With r²SCAN, we obtain for CeMg2Ni9 (R-3m) a ρ of 7.58 g/cm3, a formation energy with respect to competing phases of -4 meV atom⁻¹, an atomisation energy per atom of 4.34 eV per atom and a density of states at the Fermi energy of 0.74 per eV per atom.